Computed values

When Ti$_{4}$Zn$_{2}$In$_{5}$ (#10) is calculated with r2SCAN, the Ti 3d partial density of states at the Fermi level per eV per Ti atom is 0.66, the Zn 3d partial density of states at the Fermi level per eV per Zn atom is 0.013, the In 5s partial density of states at the Fermi level per eV per In atom is 0.009 and the In 5p partial density of states at the Fermi level per eV per In atom is 0.11.

When V6O13 (Fmmm) is calculated with r2SCAN+U, the V 3d partial density of states at the Fermi level per eV per V atom is 0.37 and the O 2p partial density of states at the Fermi level per eV per O atom is 0.050.